Simulation summary

Formula, Functional, Remark, Result
single Mo adatom on one layer of pseudomorphic Ru on Pt(111), r²SCAN+rVV10, not checked against measurements; the program warned about an electronic state; the slab's magnetism may be an artefact; the added element's arrangement is assumed, minimum activation energy for surface diffusion by hopping 0.394 eV; exchange-mechanism migration barrier of the adatom at the surface 0.745 eV
one V atom adsorbed on Si(111) with each topmost Si atom capped by a single Cl, r²SCAN+rVV10, "this method missed its lab check on barriers; a lower site may have been missed; the adatom is metastable, as it's lower once it enters or rearranges the surface; it may sink or react before it hops; may depend on the cell and k-mesh", minimum activation energy for surface diffusion by hopping 0.410 eV
isolated Al adatom on Ru(0001) under 3% biaxial compressive strain, r²SCAN+rVV10, not checked against measurements, minimum activation energy for surface diffusion by hopping 0.144 eV
one Ni atom adsorbed on the Ir(111) slab with an applied equibiaxial tensile strain of 1.5%, r²SCAN+rVV10, not checked against measurements; functionals disagree on its spin, minimum activation energy for surface diffusion by hopping 0.297 eV
a single Ag adatom on Mo(110) under 1.5% of biaxial compression, PBEsol, not checked against measurements, minimum activation energy for surface diffusion by hopping 0.185 eV
one adsorbed H atom on the bare (110) surface of NiAl, RPBE, the same calculation in r2SCAN+rVV10 missed its lab check on barriers, minimum activation energy for surface diffusion by hopping 0.200 eV; hopping diffusion barrier along the second easiest direction 0.673 eV
a single Cl adatom on Hf(0001), RPBE, the same calculation in r2SCAN+rVV10 missed its lab check on barriers; the program warned about an electronic state; the slab's magnetism may be an artefact, minimum activation energy for surface diffusion by hopping 0.192 eV
single F atom adsorbed on Al(110), PBEsol, the same calculation in r2SCAN+rVV10 missed its lab check on barriers, minimum activation energy for surface diffusion by hopping 0.182 eV; hopping diffusion barrier along the second easiest direction 0.448 eV